Relaxed structures from a DFT study of CHCHCCCHCHCC adsorbed on Rh(100)

They can include metastable forms and reference structures, such as a clean host or a free molecule. Learned potentials proposed many of the starting structures, and made any amorphous part.

A slab (C8H4Rh80), relaxed in rev-vdW-DF2 with the first 48 atoms held:
92
Lattice="10.7803 0 0 0 10.7803 0 0 0 25" pbc="T T F"
Rh 0 0 6
Rh 2.695 0 6
Rh 5.39 0 6
Rh 8.085 0 6
Rh 0 2.695 6
Rh 2.695 2.695 6
Rh 5.39 2.695 6
Rh 8.085 2.695 6
Rh 0 5.39 6
Rh 2.695 5.39 6
Rh 5.39 5.39 6
Rh 8.085 5.39 6
Rh 0 8.085 6
Rh 2.695 8.085 6
Rh 5.39 8.085 6
Rh 8.085 8.085 6
Rh 1.347 1.347 7.906
Rh 4.043 1.347 7.906
Rh 6.738 1.347 7.906
Rh 9.433 1.347 7.906
Rh 1.347 4.043 7.906
Rh 4.043 4.043 7.906
Rh 6.738 4.043 7.906
Rh 9.433 4.043 7.906
Rh 1.347 6.738 7.906
Rh 4.043 6.738 7.906
Rh 6.738 6.738 7.906
Rh 9.433 6.738 7.906
Rh 1.347 9.433 7.906
Rh 4.043 9.433 7.906
Rh 6.738 9.433 7.906
Rh 9.433 9.433 7.906
Rh 0 0 9.811
Rh 2.695 0 9.811
Rh 5.39 0 9.811
Rh 8.085 0 9.811
Rh 0 2.695 9.811
Rh 2.695 2.695 9.811
Rh 5.39 2.695 9.811
Rh 8.085 2.695 9.811
Rh 0 5.39 9.811
Rh 2.695 5.39 9.811
Rh 5.39 5.39 9.811
Rh 8.085 5.39 9.811
Rh 0 8.085 9.811
Rh 2.695 8.085 9.811
Rh 5.39 8.085 9.811
Rh 8.085 8.085 9.811
Rh 6.735 1.345 11.707
Rh 9.438 1.349 11.734
Rh 1.347 1.356 11.741
Rh 4.024 1.353 11.739
Rh 1.354 4.043 11.74
Rh 6.75 4.043 11.73
Rh 9.439 4.052 11.722
Rh 1.341 6.719 11.713
Rh 4.039 6.731 11.73
Rh 6.743 6.729 11.729
Rh 9.433 6.737 11.733
Rh 4.035 9.438 11.718
Rh 6.737 9.419 11.732
Rh 9.425 9.439 11.727
Rh 1.328 9.454 11.704
Rh 4.049 4.039 11.754
Rh 2.587 8.116 13.54
Rh 8.105 8.085 13.549
Rh 10.763 8.087 13.538
Rh 0.007 -0.001 13.55
Rh 8.079 0.016 13.638
Rh 0.006 2.709 13.551
Rh 2.673 2.714 13.563
Rh 8.11 2.722 13.639
Rh 0.023 5.391 13.555
Rh 5.383 5.389 13.616
Rh 8.093 5.391 13.552
Rh 5.462 8.058 13.62
Rh 2.683 10.764 13.646
Rh 5.365 2.681 13.653
Rh 2.746 5.459 13.692
Rh 5.358 10.718 13.681
C 6.946 1.419 14.606
C 3.918 8.547 14.95
C 4.1 6.021 15.146
C 4.023 9.972 15.103
C 5.717 1.274 15.206
C 4.482 7.372 15.545
H 4.19 5.264 15.945
C 4.076 10.748 16.331
C 4.943 1.027 16.386
H 5.121 7.473 16.437
H 3.465 10.458 17.192
H 5.069 1.648 17.277

A slab (C8H4Rh80), relaxed in rev-vdW-DF2 with the first 48 atoms held:
92
Lattice="10.7803 0 0 0 10.7803 0 0 0 25" pbc="T T F"
Rh 0 0 6
Rh 2.695 0 6
Rh 5.39 0 6
Rh 8.085 0 6
Rh 0 2.695 6
Rh 2.695 2.695 6
Rh 5.39 2.695 6
Rh 8.085 2.695 6
Rh 0 5.39 6
Rh 2.695 5.39 6
Rh 5.39 5.39 6
Rh 8.085 5.39 6
Rh 0 8.085 6
Rh 2.695 8.085 6
Rh 5.39 8.085 6
Rh 8.085 8.085 6
Rh 1.347 1.347 7.906
Rh 4.043 1.347 7.906
Rh 6.738 1.347 7.906
Rh 9.433 1.347 7.906
Rh 1.347 4.043 7.906
Rh 4.043 4.043 7.906
Rh 6.738 4.043 7.906
Rh 9.433 4.043 7.906
Rh 1.347 6.738 7.906
Rh 4.043 6.738 7.906
Rh 6.738 6.738 7.906
Rh 9.433 6.738 7.906
Rh 1.347 9.433 7.906
Rh 4.043 9.433 7.906
Rh 6.738 9.433 7.906
Rh 9.433 9.433 7.906
Rh 0 0 9.811
Rh 2.695 0 9.811
Rh 5.39 0 9.811
Rh 8.085 0 9.811
Rh 0 2.695 9.811
Rh 2.695 2.695 9.811
Rh 5.39 2.695 9.811
Rh 8.085 2.695 9.811
Rh 0 5.39 9.811
Rh 2.695 5.39 9.811
Rh 5.39 5.39 9.811
Rh 8.085 5.39 9.811
Rh 0 8.085 9.811
Rh 2.695 8.085 9.811
Rh 5.39 8.085 9.811
Rh 8.085 8.085 9.811
Rh 1.354 1.335 11.726
Rh 4.052 1.369 11.724
Rh 6.735 1.355 11.745
Rh 9.433 1.351 11.732
Rh 1.361 4.027 11.738
Rh 6.745 4.04 11.736
Rh 9.446 4.033 11.716
Rh 4.049 4.066 11.74
Rh 1.337 6.737 11.726
Rh 4.036 6.744 11.733
Rh 6.74 6.741 11.734
Rh 9.429 6.737 11.723
Rh 1.341 9.42 11.71
Rh 4.051 9.423 11.733
Rh 6.741 9.437 11.723
Rh 9.432 9.438 11.721
Rh 0.018 2.691 13.547
Rh 2.643 5.404 13.546
Rh 10.766 5.39 13.547
Rh 2.68 8.084 13.548
Rh 10.766 8.089 13.547
Rh 8.098 10.774 13.545
Rh 10.773 10.768 13.545
Rh 5.387 0.035 13.628
Rh 8.133 2.686 13.552
Rh 5.253 5.448 13.626
Rh 8.137 5.361 13.614
Rh 5.398 8.119 13.633
Rh 8.094 8.08 13.625
Rh 2.657 10.726 13.634
Rh 2.7 2.714 13.654
Rh 5.497 2.771 13.783
C 3.957 1.021 14.618
C 6.731 5.299 15.052
C 4.082 2.251 15.209
C 6.818 7.844 15.165
C 5.909 4.14 15.279
C 6.31 6.578 15.583
H 6.758 8.668 15.892
H 5.617 6.573 16.439
C 4.2 2.93 16.455
C 5.164 3.901 16.489
H 3.559 2.673 17.301
H 5.372 4.473 17.399

A slab (C8H4Rh80), relaxed in rev-vdW-DF2 with the first 48 atoms held:
92
Lattice="10.7803 0 0 0 10.7803 0 0 0 25" pbc="T T F"
Rh 0 0 6
Rh 2.695 0 6
Rh 5.39 0 6
Rh 8.085 0 6
Rh 0 2.695 6
Rh 2.695 2.695 6
Rh 5.39 2.695 6
Rh 8.085 2.695 6
Rh 0 5.39 6
Rh 2.695 5.39 6
Rh 5.39 5.39 6
Rh 8.085 5.39 6
Rh 0 8.085 6
Rh 2.695 8.085 6
Rh 5.39 8.085 6
Rh 8.085 8.085 6
Rh 1.347 1.347 7.906
Rh 4.043 1.347 7.906
Rh 6.738 1.347 7.906
Rh 9.433 1.347 7.906
Rh 1.347 4.043 7.906
Rh 4.043 4.043 7.906
Rh 6.738 4.043 7.906
Rh 9.433 4.043 7.906
Rh 1.347 6.738 7.906
Rh 4.043 6.738 7.906
Rh 6.738 6.738 7.906
Rh 9.433 6.738 7.906
Rh 1.347 9.433 7.906
Rh 4.043 9.433 7.906
Rh 6.738 9.433 7.906
Rh 9.433 9.433 7.906
Rh 0 0 9.811
Rh 2.695 0 9.811
Rh 5.39 0 9.811
Rh 8.085 0 9.811
Rh 0 2.695 9.811
Rh 2.695 2.695 9.811
Rh 5.39 2.695 9.811
Rh 8.085 2.695 9.811
Rh 0 5.39 9.811
Rh 2.695 5.39 9.811
Rh 5.39 5.39 9.811
Rh 8.085 5.39 9.811
Rh 0 8.085 9.811
Rh 2.695 8.085 9.811
Rh 5.39 8.085 9.811
Rh 8.085 8.085 9.811
Rh 1.34 1.342 11.728
Rh 4.043 1.341 11.727
Rh 6.734 1.346 11.726
Rh 9.426 1.342 11.717
Rh 1.345 4.05 11.734
Rh 4.046 4.044 11.717
Rh 9.434 4.031 11.738
Rh 6.732 4.055 11.738
Rh 1.356 6.733 11.746
Rh 4.036 6.729 11.72
Rh 9.435 6.73 11.732
Rh 6.735 6.751 11.725
Rh 1.348 9.432 11.732
Rh 4.035 9.438 11.733
Rh 6.742 9.444 11.713
Rh 9.435 9.433 11.727
Rh 5.418 2.684 13.537
Rh 8.075 2.69 13.547
Rh 8.073 5.394 13.548
Rh 8.097 8.094 13.545
Rh 10.775 8.08 13.544
Rh 8.076 10.776 13.545
Rh 5.383 0.002 13.55
Rh 2.809 2.648 13.575
Rh 5.389 5.376 13.643
Rh 10.745 5.41 13.552
Rh 2.705 8.062 13.639
Rh 5.426 8.138 13.636
Rh 10.751 10.769 13.623
Rh 2.648 0.015 13.657
Rh 10.702 2.716 13.653
Rh 2.605 5.311 13.806
C 4.132 7.045 14.627
C 1.352 2.841 15.037
C 1.3 0.333 15.166
C 4.019 5.817 15.222
C 2.262 3.878 15.278
C 0.815 1.63 15.578
H 1.24 10.314 15.922
H 0.147 1.683 16.449
C 3.984 5.07 16.438
C 3.073 4.052 16.46
H 2.945 3.395 17.325
H 4.655 5.31 17.266

A slab (C8H4Rh80), relaxed in rev-vdW-DF2 with the first 48 atoms held:
92
Lattice="10.7803 0 0 0 10.7803 0 0 0 25" pbc="T T F"
Rh 0 0 6
Rh 2.695 0 6
Rh 5.39 0 6
Rh 8.085 0 6
Rh 0 2.695 6
Rh 2.695 2.695 6
Rh 5.39 2.695 6
Rh 8.085 2.695 6
Rh 0 5.39 6
Rh 2.695 5.39 6
Rh 5.39 5.39 6
Rh 8.085 5.39 6
Rh 0 8.085 6
Rh 2.695 8.085 6
Rh 5.39 8.085 6
Rh 8.085 8.085 6
Rh 1.347 1.347 7.906
Rh 4.043 1.347 7.906
Rh 6.738 1.347 7.906
Rh 9.433 1.347 7.906
Rh 1.347 4.043 7.906
Rh 4.043 4.043 7.906
Rh 6.738 4.043 7.906
Rh 9.433 4.043 7.906
Rh 1.347 6.738 7.906
Rh 4.043 6.738 7.906
Rh 6.738 6.738 7.906
Rh 9.433 6.738 7.906
Rh 1.347 9.433 7.906
Rh 4.043 9.433 7.906
Rh 6.738 9.433 7.906
Rh 9.433 9.433 7.906
Rh 0 0 9.811
Rh 2.695 0 9.811
Rh 5.39 0 9.811
Rh 8.085 0 9.811
Rh 0 2.695 9.811
Rh 2.695 2.695 9.811
Rh 5.39 2.695 9.811
Rh 8.085 2.695 9.811
Rh 0 5.39 9.811
Rh 2.695 5.39 9.811
Rh 5.39 5.39 9.811
Rh 8.085 5.39 9.811
Rh 0 8.085 9.811
Rh 2.695 8.085 9.811
Rh 5.39 8.085 9.811
Rh 8.085 8.085 9.811
Rh 1.352 1.336 11.738
Rh 4.027 1.34 11.681
Rh 9.435 1.336 11.746
Rh 6.75 1.354 11.717
Rh 9.425 4.038 11.741
Rh 1.335 4.05 11.717
Rh 4.04 4.054 11.699
Rh 6.75 4.057 11.729
Rh 1.357 6.737 11.729
Rh 4.06 6.748 11.749
Rh 6.734 6.734 11.733
Rh 9.428 6.731 11.728
Rh 1.344 9.429 11.741
Rh 4.024 9.419 11.736
Rh 6.736 9.422 11.727
Rh 9.426 9.429 11.745
Rh 5.418 0.119 13.539
Rh 10.777 2.684 13.545
Rh 0.005 8.071 13.545
Rh 2.654 2.658 13.594
Rh 5.402 2.688 13.588
Rh 8.087 2.673 13.554
Rh 2.697 5.369 13.647
Rh 5.389 5.385 13.646
Rh 8.093 5.391 13.555
Rh 10.779 5.393 13.55
Rh 2.655 8.051 13.56
Rh 8.072 8.068 13.628
Rh 0.014 10.777 13.563
Rh 5.351 8.054 13.691
Rh 2.708 10.737 13.678
Rh 8.05 10.732 13.668
C 4.049 4.151 14.608
C 4.044 2.872 15.141
C 5.114 9.539 15.053
C 7.628 9.379 15.163
C 4.159 10.563 15.174
C 6.305 8.958 15.592
H 8.416 9.301 15.932
C 3.892 0.662 16.292
C 3.826 2.04 16.28
H 6.235 8.304 16.472
H 3.575 2.546 17.219
H 3.7 0.169 17.252

A slab (C8H4Rh80), relaxed in rev-vdW-DF2 with the first 48 atoms held:
92
Lattice="10.7803 0 0 0 10.7803 0 0 0 25" pbc="T T F"
Rh 0 0 6
Rh 2.695 0 6
Rh 5.39 0 6
Rh 8.085 0 6
Rh 0 2.695 6
Rh 2.695 2.695 6
Rh 5.39 2.695 6
Rh 8.085 2.695 6
Rh 0 5.39 6
Rh 2.695 5.39 6
Rh 5.39 5.39 6
Rh 8.085 5.39 6
Rh 0 8.085 6
Rh 2.695 8.085 6
Rh 5.39 8.085 6
Rh 8.085 8.085 6
Rh 1.347 1.347 7.906
Rh 4.043 1.347 7.906
Rh 6.738 1.347 7.906
Rh 9.433 1.347 7.906
Rh 1.347 4.043 7.906
Rh 4.043 4.043 7.906
Rh 6.738 4.043 7.906
Rh 9.433 4.043 7.906
Rh 1.347 6.738 7.906
Rh 4.043 6.738 7.906
Rh 6.738 6.738 7.906
Rh 9.433 6.738 7.906
Rh 1.347 9.433 7.906
Rh 4.043 9.433 7.906
Rh 6.738 9.433 7.906
Rh 9.433 9.433 7.906
Rh 0 0 9.811
Rh 2.695 0 9.811
Rh 5.39 0 9.811
Rh 8.085 0 9.811
Rh 0 2.695 9.811
Rh 2.695 2.695 9.811
Rh 5.39 2.695 9.811
Rh 8.085 2.695 9.811
Rh 0 5.39 9.811
Rh 2.695 5.39 9.811
Rh 5.39 5.39 9.811
Rh 8.085 5.39 9.811
Rh 0 8.085 9.811
Rh 2.695 8.085 9.811
Rh 5.39 8.085 9.811
Rh 8.085 8.085 9.811
Rh 9.424 1.343 11.737
Rh 1.36 1.356 11.707
Rh 4.064 1.352 11.716
Rh 4.052 4.035 11.733
Rh 6.733 4.032 11.748
Rh 1.353 4.051 11.726
Rh 9.429 4.051 11.722
Rh 1.342 6.742 11.724
Rh 4.047 6.741 11.717
Rh 6.74 6.735 11.723
Rh 9.426 6.757 11.734
Rh 1.341 9.433 11.719
Rh 4.047 9.438 11.719
Rh 6.748 9.421 11.723
Rh 9.427 9.444 11.738
Rh 6.754 1.347 11.753
Rh 8.131 2.745 13.549
Rh 2.698 5.436 13.539
Rh 5.393 5.401 13.549
Rh 10.775 5.392 13.546
Rh 0.012 8.076 13.541
Rh 2.696 8.089 13.54
Rh 5.38 8.056 13.538
Rh 8.093 5.419 13.553
Rh 2.731 10.728 13.62
Rh 5.325 10.667 13.614
Rh 0.044 10.778 13.627
Rh 0.016 2.702 13.653
Rh 2.737 2.824 13.65
Rh 5.425 2.765 13.72
Rh 8.051 8.099 13.661
Rh 8.207 0.087 13.759
C 1.156 1.335 14.605
C 6.595 0.288 15.134
C 5.584 1.227 15.126
C 2.46 1.3 15.093
C 8.279 9.265 15.272
C 3.319 2.247 15.728
C 4.768 2.177 15.788
C 7.6 10.374 15.848
H 9.151 8.931 15.857
H 2.855 2.968 16.411
H 5.24 2.813 16.545
H 8.009 0.05 16.76
